Calculated properties

AlB2-type uranium diboride (10-11), 11.0 Å thick film by PBEsol+SOC (remark: doubtful: it includes the strain energy of another functional's geometry) -> specific surface energy 3.0 J m-2
intermetallic ScZrIn (100) [I4mm], 4.9 Å thick film by HSE06 (remark: doubtful: it includes the strain energy of another functional's geometry) -> specific surface energy 1.6 J m-2
ordered Cd0.5Zn0.5S (010) [Cm], 3.9 Å thick film by HISS (remark: doubtful: it includes the strain energy of another functional's geometry) -> specific surface energy 0.4 J m-2
celestine (strontium sulfate), (001) face, 3.4 Å thick film by MACE-MPA-0 (machine-learned potential) -> specific surface energy 0.4 J m-2
CsCl-type ScPt (110), 11.5 Å thick film by PET-OMAD-S (machine-learned potential) -> specific surface energy 1.2 J m-2
scandium iron silicide Sc2FeSi2 [C2/m], (010) face, 3.9 Å thick film by PBEsol -> specific surface energy 2.2 J m-2
intermetallic Sc4PtCu2Al (11-20) [R-3m], 11.5 Å thick film by PBEsol -> specific surface energy 1.4 J m-2
NaGdSe2 [R-3m], (11-20) surface, 8.3 Å film by PBEsol -> specific surface energy 0.7 J m-2
intermetallic ScTi3In3 (0001) [P63/m], 7.0 Å thick film by PET-MAD-S 1.6 (machine-learned potential) -> specific surface energy 1.3 J m-2
intermetallic AuAg5 (10-10) [P-62m], 4.3 Å thick film by HSE06 (remark: doubtful: it includes the strain energy of another functional's geometry) -> specific surface energy 0.9 J m-2
intermetallic Mg5Pt3 (101) [I4/mcm], 4.7 Å thick film by PBEsol -> specific surface energy 1.2 J m-2
NbPd3Zn2 [P4/mmm], (110) surface, 8.0 Å film by HSEsol (remark: doubtful: it includes the strain energy of another functional's geometry) -> specific surface energy 1.9 J m-2
Gd2CCl (11-20) [R-3m], 3.6 Å thick film by HSE06 (remark: doubtful: it includes the strain energy of another functional's geometry) -> specific surface energy 1.0 J m-2
intermetallic Pu2Rh2In (100) [P4/mbm], 3.7 Å thick film by r2SCAN -> specific surface energy 1.2 J m-2
AgCuF6 [R-3], (10-10) surface, 4.5 Å film by vdW-DF-C09 (remark: doubtful: it includes the strain energy of another functional's geometry) -> specific surface energy 0.6 J m-2
intermetallic Ag2Zn8Ga (100) [C2/m], 13.4 Å thick film by PBEsol -> specific surface energy 1.2 J m-2